Simulation summary

Task: estimate the DFT (r2SCAN) result for Ca2IN2 [C2/c].
Answer: a-axis length 15.00 angstrom, unit cell dimension b 4.092 angstrom, c 6.687 angstrom, D_calc 3.883 g/cm³, average nearest-neighbor distance 2.075 angstrom and interaxial angle β in the conventional cell 101.5 °

Task: estimate the DFT (r2SCAN) result for the (11-20) surface of Hf4SnC2Se [P-6m2] (6.7 Å film).
Answer: γ_surf 2.16 J/m2

Q: What does hybrid DFT (HSE06) give for a neutral Si vacancy (site 2 of 2) in SiO2 [Pmma] (36-atom cell, Si-rich)?
A: The defect formation energy is 16.81 eV.

Task: estimate the DFT (r2SCAN) result for Pt3Au [Cmmm].
Answer: density of states within about 0.4 eV of the Fermi energy 1.108 states/eV per atom

Task: estimate the DFT (r2SCAN) result for LaPt8Sc4Y3 [I4/mmm].
Answer: heat of formation -1.27 eV per atom

Task: estimate the hybrid DFT (HSE06) result for a zinc atom occupying a gallium lattice site in CoGaPdTi [I-4m2] (1 out of 8).
Answer: density of states within about 0.4 eV of the Fermi energy 0.225 states/eV per atom

Q: What does rev-vdW-DF2 give for Rh substituting for Cd in chalcopyrite CdSiAs2 [I-42d] (1 in 8)?
A: The theoretical energy of the lowest unoccupied state relative to the highest occupied state is 0.000 eV.

Task: estimate the hybrid DFT (HSE06) result for β2-F6Na2Th.
Answer: theoretical largest energy gap near the Fermi level 9.068 eV and theoretical energy of the lowest unoccupied state relative to the highest occupied state 9.068 eV

Task: estimate the DFT (PBEsol) result for the L21 AlCo2Zr(110) surface (4.2 Å thick film).
Answer: γ_surf 1.96 J/m2

Task: estimate the MACE-MPA-0 (machine-learned potential) result for a neutral vacant titanium site in Sb3Ti2Zn [P-4m2] (vs. pure elements, 24 atoms/cell).
Answer: defect formation energy 1.97 eV

Q: What does SG4 give for C3Ge3Pb3Sn [R3m] (remark: doubtful: it includes the strain energy of another functional's geometry)?
A: The heat of formation is 1.03 eV per atom.

Task: estimate the DFT (r2SCAN) result for a phosphorus atom occupying a tellurium lattice site in A15 Nb3Te (1 out of 8).
Answer: density of states within about 0.4 eV of the Fermi energy 0.465 states/eV per atom